Calculated properties

Q: What does vdW-DF2 give for KAgO2 (C2/m)?
A: The average volume per atom is 18 A^3/atom.

Task: estimate the r²SCAN result for monoclinic Fe<sub>2</sub>Zr<sub>2</sub>Ta<sub>3</sub> (C2/m).
Answer: average volume per atom 17 A^3/atom

Q: What does HSE give for rhombohedral SiGe<sub>4</sub> (R-3m) ((11-20) in-plane biaxial strain of -1%)?
A: The average volume per atom is 22 A^3/atom.

Task: estimate the r²SCAN result for Sc2FeZn4Ge2 (I4/mmm).
Answer: average volume per atom 17 A^3/atom

Q: What does r²SCAN give for monoclinic cobalt monogermanide?
A: The average volume per atom is 13 A^3/atom.

Q: What does PET-OMat-S (machine-learned potential) give for cubic VSi (P2<sub>1</sub>3)?
A: The average volume per atom is 13 A^3/atom.

Q: What does r²SCAN give for Hf2Co2Cu (P4/mbm)?
A: The average volume per atom is 15 A^3/atom.

Task: estimate the r²SCAN result for orthorhombic Sc<sub>5</sub>Sb<sub>4</sub>Te (Immm).
Answer: average volume per atom 26 A^3/atom